1. Pt3Al (space group Pm-3m), -1% biaxial strain in the (111) plane: optB88-vdW mean density of states in a window of roughly ±0.2 eV centred on EF 0.701 states/eV per atom, average vF 3.820 10⁵ m/s, strain-induced change in total energy 3.859 meV per atom, mean in-plane normal stress in the tension-positive convention -4.138 GPa